Calculated properties

## Ca2CoNiN2 [P4_2/mnm, tetragonal], O substitutional on N, on 1 of 8 sublattice sites
r2SCAN+rVV10 results
density of states N(E) averaged over approximately EF ± 0.4 eV: 0.374 states/eV per atom
spin polarization near EF: 28.31 %
net μ_spin per cell: 5.008 μB
largest atomic spin magnetic moment: 1.522 μB

## (001) KICl2 surface [C2/c, monoclinic], t_film = 17.3 Å
DFT-LDA results
IP: 6.4 eV

## Ca2Pd6As3 [P-62m, hexagonal]
r2SCAN+SOC results
remark: doubtful: it includes the strain energy of another functional's geometry
enthalpy of formation: -0.8 eV per atom

## CaRhAl5 [P4/mmm, tetragonal]
HSEsol results
density of states N(E) averaged over approximately EF ± 0.4 eV: 0.296 states/eV per atom

## (10-10) TiSiO4 surface [P6_3mc, hexagonal], t_film = 4.8 Å
r²SCAN results
IP: 6.5 eV

## RbInPo [Cmcm], (001) surface, 5.5 Å film
HSEsol results
remark: doubtful: this k-mesh is coarse for a metal
electron affinity (EA): 2.3 eV

## In2Al3BAs6 [Cm], Ge substituting for In (site 2 of 2), 1 in 6
GGA-PBEsol results
energy of substitution: 0.7 eV

## Ca8Mg2Rh, (001)-oriented slab, thickness ≈ 13 Å, indices referred to the ordered cell, Li substituted for the outermost Ca
r²SCAN results
vacuum work function: 3.1 eV

## (110) MgAgP surface [F-43m, cubic], t_film = 4.3 Å
r²SCAN results
surface energy: 0.7 J/m²

## PbSnSSe [R3m, rhombohedral], neutral vacancy on the Sn sublattice (next to 6 Se), pure-element reservoirs, 32-atom supercell
GGA-PBEsol results
formation energy: 1.4 eV

## TiNb2TaCo4Si4 [Pmm2, orthorhombic]
HSE results
remark: doubtful: the cell and its end members may not have kept one structure
alloy formation enthalpy from the Pmm2 parent compounds Ti3TaCo4Si4 and Nb3TaCo4Si4: 209.4 meV/atom

## MgIrAgIn [F-43m, cubic], Pt substitutional on Ag, on 1 of 8 sublattice sites
HSE results
density of states N(E) averaged over approximately EF ± 0.4 eV: 0.318 states/eV per atom

## BaRuIrAs2 [I-4m2]
GGA-PBEsol results
c33: 104.2 GPa
c44: 30.57 GPa
Voigt-Reuss-Hill Poisson ratio ν_VRH: 0.282
polycrystalline longitudinal sound velocity: 4.072 km/s
speed of sound (shear waves, polycrystal): 2.244 km/s
Debye temperature (elastic): 270.4 K

## AlIn5Ga2Te4Se4 [Pm]
HSE06+D3 results
calculated band-gap energy: 0.8 eV

## K2MnHgCl6 [P-1]
PBEsol+DMFT results
remark: not the ground state
largest long-lived d-shell local moment in the paramagnetic state: 4.853 μB
instantaneous d-shell moment (maximum over sites): 4.867 μB

## CaTaNi6 [P4/mmm, tetragonal]
N12 results
atomic volume: 13 Å³ per atom